Calculated properties

Crystal, Symmetry, System, Method, Third-order force as a percentage of the second-order force for classical thermal displacements, Percent of heat-carrying phonon scattering due to four-phonon processes, Coherences' conductivity κC as a percentage of total lattice thermal conductivity
half-Heusler VCoSn, -, at 600 K, r²SCAN, 20, 15, 2
monoclinic CuMg2InSe4, "Cm, monoclinic", at 300 K, r²SCAN+rVV10, 23, 17, 2
Mg3B7O13F boracite, -, at 300 K, r²SCAN, 10, 3, 5
tetragonal Cu2BeSiSe4, "I-42m, tetragonal", at 600 K, r²SCAN, 27, 22, 5